First-principles data

Formula & Symmetry & Functional & Result & experiment \\
\hline
MgMoN$_{2}$ & R-3m & DFT-r2SCAN & density 6.26 g/cm³; cohesive energy 5.03 eV/atom; states at Fermi level 0.318 per eV per atom & - \\
Zr6In4C3H2 & P-3m1 & DFT-r2SCAN & density 6.80 g/cm³; energy above competing phases 25 meV/atom; cohesive energy 5.48 eV/atom; states at Fermi level 0.29 per eV per atom & - \\
MgTiTeO$_{6}$ & P321 & DFT-r2SCAN & density 4.99 g/cm³; energy above competing phases 5 meV/atom; cohesive energy 5.16 eV/atom & - \\
lepidocrocite (FeO(OH)) & Cmc2$_{1}$ & r²SCAN+U & density 3.95 g/cm³; energy above competing phases 25 meV/atom & density = 3.96 g/cm³ (lepidocrocite, γ, calculated from X-ray cell) \\
CaAg & Cmcm & DFT-r2SCAN & density 4.58 g/cm³; energy above competing phases -31 meV/atom; cohesive energy 2.78 eV/atom; states at Fermi level 0.62 per eV per atom & - \\
MnCH$_{3}$PO$_{3}$·H$_{2}$O & Pmn2$_{1}$ & r²SCAN+U+rVV10 & density 2.31 g/cm³ & - \\
KHf$_{2}$N$_{3}$ & I4/mmm & DFT-r2SCAN & density 7.93 g/cm³; energy above competing phases 15 meV/atom; cohesive energy 6.29 eV/atom & - \\
Li$_{2}$Al$_{2}$W$_{3}$TeO$_{16}$ & P2 & DFT-r2SCAN & density 6.80 g/cm³; energy above competing phases 45 meV/atom; cohesive energy 5.74 eV/atom & - \\
MgHf$_{2}$ZrC$_{2}$N$_{2}$ & I4/mmm & DFT-r2SCAN & density 9.08 g/cm³; energy above competing phases 74 meV/atom; cohesive energy 6.93 eV/atom; states at Fermi level 0.05 per eV per atom & - \\
Y$_{3}$Bi$_{5}$O$_{12}$ & Fmm2 & DFT-r2SCAN & density 7.49 g/cm³; cohesive energy 5.11 eV/atom & - \\
IrPtSn2 & P-3m1 & optB86b-vdW & density 12.97 g/cm³; energy above competing phases -10 meV/atom; states at Fermi level 0.40 per eV per atom & - \\
calcium ferrite-type CaAl$_{2}$O$_{4}$ & - & DFT-r2SCAN & density 4.00 g/cm³; energy above competing phases 32 meV/atom; cohesive energy 6.24 eV/atom & CaAl2O4 (P21/c): density = 2.98 g/cm³ \\
GaNb$_{7}$O$_{12}$ & P-1 & DFT-r2SCAN & density 5.68 g/cm³; energy above competing phases 39 meV/atom; cohesive energy 6.62 eV/atom & - \\
FeGaO3 & C2/m & r²SCAN+U & density 5.28 g/cm³; energy above competing phases 19 meV/atom & FeGaO3 (orthorhombic, Pna21): density = 5.53 g/cm³ (single crystal, X-ray density, Ga(2-x)Fe(x)O3 with x near 1, X-ray diffraction) \\
GeTe$_{2}$ & P2$_{1}$/c & r²SCAN+D4 & density 5.22 g/cm³; energy above competing phases 17 meV/atom & - \\
BiAlO$_{3}$ & R-3 & vdW-DF3-opt2 & density 6.64 g/cm³; energy above competing phases 71 meV/atom & BiAlO3 (perovskite, R3c): density = 8.201 g/cm³ (from unit-cell volume) \\
CsSc$_{2}$Se$_{3}$ & P-3m1 & DFT-r2SCAN & density 4.89 g/cm³; energy above competing phases 10 meV/atom; cohesive energy 4.55 eV/atom; states at Fermi level 0.35 per eV per atom & - \\
KBa4O4 & I4/m & DFT-r2SCAN & density 4.90 g/cm³; energy above competing phases 96 meV/atom; cohesive energy 4.62 eV/atom & - \\
ordered In$_{0.75}$Al$_{0.25}$N & Pmn2$_{1}$ & DFT-r2SCAN & density 6.30 g/cm³; energy above competing phases 16 meV/atom; cohesive energy 4.21 eV/atom & - \\
BiZnF$_{7}$ & Imma & r²SCAN+rVV10 & density 4.84 g/cm³; energy above competing phases 25 meV/atom; cohesive energy 3.36 eV/atom & - \\
CsRbNi$_{12}$In$_{14}$ & P-3m1 & r²SCAN+rVV10 & density 7.49 g/cm³; energy above competing phases 11 meV/atom; cohesive energy 3.70 eV/atom; states at Fermi level 0.43 per eV per atom & - \\
Ni$_{6}$CdSnN$_{2}$ & Fm-3m & DFT-r2SCAN & density 9.00 g/cm³; energy above competing phases 15 meV/atom; cohesive energy 4.27 eV/atom; states at Fermi level 0.33 per eV per atom & - \\
Ge$_{2}$Nb$_{3}$Te$_{5}$ & Pm-3m & DFT-r2SCAN & density 7.66 g/cm³; energy above competing phases 217 meV/atom; cohesive energy 4.15 eV/atom; states at Fermi level 0.37 per eV per atom & - \\
Al$_{3}$AsS$_{3}$ & P3m1 & r²SCAN+rVV10 & density 2.94 g/cm³; energy above competing phases 93 meV/atom; cohesive energy 4.34 eV/atom & - \\
Hf$_{2}$CBi$_{2}$ & R-3m & r²SCAN+rVV10 & density 11.87 g/cm³; energy above competing phases -70 meV/atom; cohesive energy 5.90 eV/atom; states at Fermi level 0.32 per eV per atom & - \\
ZrAgIn & Pnma & DFT-r2SCAN & density 8.46 g/cm³; energy above competing phases 116 meV/atom; cohesive energy 3.83 eV/atom; states at Fermi level 0.62 per eV per atom & - \\
Mg11Mn6Fe6O32 & R32 & r²SCAN+U & density 4.12 g/cm³; energy above competing phases 41 meV/atom & - \\
VW$_{12}$Pb & I4/mmm & DFT-r2SCAN & density 17.57 g/cm³; energy above competing phases 98 meV/atom; cohesive energy 7.30 eV/atom; states at Fermi level 0.48 per eV per atom & - \\
Ta$_{7}$O$_{17}$ & Pmmm & r²SCAN+rVV10 & density 5.79 g/cm³; energy above competing phases 160 meV/atom; cohesive energy 7.40 eV/atom; states at Fermi level 0.08 per eV per atom & - \\
CuTe & P6$_{3}$mc & r²SCAN+rVV10 & density 6.51 g/cm³; energy above competing phases 52 meV/atom; cohesive energy 3.34 eV/atom; states at Fermi level 0.64 per eV per atom & CuTe (Pmmn): cohesive energy = 578 kJ/mol, or 3 eV per atom (heats of formation); CuTe (orthorhombic, Pmmn): density = 7.09 g/cm³ (298 K) \\
Mg2W3N5 & P-6m2 & DFT-r2SCAN & density 11.35 g/cm³; energy above competing phases 78 meV/atom; cohesive energy 6.01 eV/atom; states at Fermi level 0.15 per eV per atom & - \\
CuZr$_{16}$Br$_{31}$ & R3m & r²SCAN+rVV10 & density 5.61 g/cm³; cohesive energy 4.47 eV/atom & - \\